Computed values

formula	symmetry	theory	total magnetic moment per atom [μ_B/atom]
Ca3(CO2)(SO4)3	C222	r2SCAN	0.00
rhombohedral ordered CdBr<sub>0.75</sub>Cl<sub>1.25</sub>	#160	HSEsol	0.00
TaNi3	P21/m	PBE	0.00
Y3Co2	Pnnm	PBE	0.00
monoclinic KAg<sub>2</sub>F<sub>7</sub>	#5	PBEsol	0.00
orthorhombic bismuth oxysulfide (Bi<sub>2</sub>O<sub>2</sub>S)	#62	r2SCAN+D4	0.00
Sn2ClF7	P4mm	r2SCAN+rVV10	0.00
Na3Ru2P2	I4/mmm	r2SCAN	0.00